{"compound": "PuSb", "space_group": "P4/mmm", "method": "r²SCAN+rVV10", "ΔE_f [eV/atom]": -0.92, "experimental value": "PuSb (Fm-3m): formation enthalpy -150 kJ/mol (298 K)"}
{"compound": "SmMgTl", "space_group": "P-62m", "method": "r2SCAN", "ΔE_f [eV/atom]": -0.47}